Simulation summary

With transition-state theory on optB88-vdW//r2SCAN+rVV10, we obtain for the reaction O-[C4H12NSi]* + MoO2Br2 → O-MoOBr2(O[C4H12NSi])* at a full inhibitor layer of bis(dimethylamino)dimethylsilane (bound by SiMe2(NMe2)2 + H* → SiC4H12N* + C2H7N; 2.1 per nm²), less one molecule per cell, on a-SiO2 with a surface OH coverage of 4.1 per nm² (1.45 nm² cell, gas at 10 Pa) (remark: not checked against measurements; an unconfirmed saddle; one patch of a glass that a learned potential made; the reference layer relaxed to a lower form; the slab has a lower form; with estimated vibrations) a log10 of the rate constant of the reaction from the adsorbed state in s⁻¹ (400 °C) of 0.5.